Computed values

Within r2SCAN, gadolinium scandate (GdScO$_{3}$) (R$\bar{3}$c) is found to have a V$_{zz}$(Gd) of 31.7 ×10²¹ V/m², an EFG asymmetry parameter η at the Gd site of 0.00, a magnitude of e²qQ/h at the Gd site of 972 MHz, a highest zero-field quadrupole resonance frequency of the Gd nuclei of 486 MHz, a V$_{zz}$(Sc) of 1.93 ×10²¹ V/m² and an EFG asymmetry parameter η at the Sc site of 0.00.
Within r²SCAN+U, SrFeTiP$_{3}$O$_{12}$ (R3c) is found to have an energy above hull (E$_{hull}$) of 4 meV per atom and a crystallographic density D$_{x}$ of 3.34 g/cm^3.
ErWB4 (Pbam) was studied in r2SCAN, where its ratio of bulk modulus to shear modulus equals 1.13, its longitudinal wave velocity equals 6.99 km/s, its shear sound velocity equals 4.46 km/s, its Debye-averaged speed of sound equals 4.90 km/s, its Debye temperature θ$_{D}$ equals 668 K and its minimum lattice contribution to the thermal conductivity equals 1.9 W m-1 K-1.
Within r2SCAN, Al$_{2}$Zr$_{2}$Sc (P4/mbm) is found to have a local magnetic moment on Sc of 0.16 Bohr magnetons and a local magnetic moment on Zr of 0.08 Bohr magnetons.
In$_{3}$Ca$_{5}$ (P$\bar{6}$2m) was studied in r2SCAN, where its interband contribution to ε$_{2}$ at 3 eV equals 7.6 and its interband contribution to ε$_{2}$ at 5 eV equals 5.5.
Ca3Sc2TaN6 (C2/m) was studied in r2SCAN, where its net spin moment equals 0.00 μB/atom.
Within r²SCAN+rVV10, Cs3Ag2BaBr9 (P-3m1) is found to have a 5p-projected electron count per Cs site in the occupied bands of 6.0, a barycentre of the filled part of the Cs 5p band referenced to the Fermi energy of -7.41 eV, a 4d-projected electron count per Ag site in the occupied bands of 9.6, a barycentre of the filled part of the Ag 4d band referenced to the Fermi energy of -3.68 eV, a 5p-projected electron count per Ba site in the occupied bands of 6.0 and a barycentre of the filled part of the Ba 5p band referenced to the Fermi energy of -11.75 eV.
Within r2SCAN, Pt$_{2}$SrSb$_{2}$ (I4/mmm) is found to have an average interband contribution to Im(ε) in the 800–2500 nm range of 14.
FeCa$_{3}$Cl$_{8}$ (C222) was studied in r²SCAN+U+rVV10, where its electron effective mass along b equals 17 m0 and its electron effective mass m$_{e}$* along the a direction equals 32 m0.
Al$_{4}$BaO$_{7}$ (Pnma) was studied in r2SCAN, where its 5p-projected electron count per Ba site in the occupied bands equals 5.9, its occupied Ba 5p band center relative to the valence band maximum equals -10.54 eV, its 3p-projected electron count per Al site in the occupied bands equals 0.7, its occupied Al 3p band center relative to the valence band maximum equals -3.03 eV, its 2p-projected electron count per O site in the occupied bands equals 5.3 and its occupied O 2p band center relative to the valence band maximum equals -1.99 eV.
CeAgCs$_{2}$Cl$_{6}$ (Fm$\bar{3}$m) was studied in r²SCAN+U shifted to the HSE06 gap, where its direct optical absorption onset E$_{onset}$ at 10 μm⁻¹ equals 6.14 eV, its direct contribution to the absorption coefficient at 589 nm equals 0.00 per μm and its η$_{max}$ of an ideal 0.5 μm thick solar cell (direct transitions only) equals 0.0 %.
Pd$_{4}$FeTi (Cmmm) was studied in r2SCAN, where its spontaneous magnetization equals 0.41 T and its spin polarization ratio at the Fermi level equals -40 %.
Within r2SCAN, the 121Sb nuclear gamma resonance (NGR) spectrum of PdRhLaSb$_{2}$ (P4/nmm) is found to have a site-averaged isomer shift δ$_{IS}$ (rel. to InSb) of 1.59 mm/s.
Within r2SCAN, ScZr5Zn4 (P4/mmm) is found to have a stiffness matrix element C$_{11}$ of 147 GPa, a stiffness matrix element C$_{12}$ of 72.0 GPa, a stiffness matrix element C$_{13}$ of 86.5 GPa, a stiffness matrix element C$_{33}$ of 127 GPa, a stiffness matrix element C$_{44}$ of 71.6 GPa and a stiffness matrix element C$_{66}$ of 56.9 GPa.
Within r2SCAN, AlZn$_{5}$La$_{6}$ (Cmmm) is found to have a V$_{zz}$(Al) of -0.22 ×10²¹ V/m², an EFG asymmetry parameter η at the Al site of 0.45, a magnitude of e²qQ/h at the Al site of 0.779 MHz and a highest zero-field quadrupole resonance frequency of the Al nuclei of 0.225 MHz.
EuAtCl (Pnma) was studied in r²SCAN+rVV10, where its net spin moment equals 2.33 μB/atom.